Calculated properties

* Ru (ruthenium) (P6₃/mmc, no. 194), cobalt impurity atom on the (0001) facet, (011̄9) vicinal, no reconstruction, terraces averaging 10.5 Å in width separated by alternating A- and B-type steps, for the close-packed A-step with a square microfacet, coverage of one Co per 8.1 Å of step, Co adatom in a threefold hcp hollow of the terrace: DFT-PBEsol (remark: converged only to about 0.04 eV) work function change relative to the clean surface -0.14 eV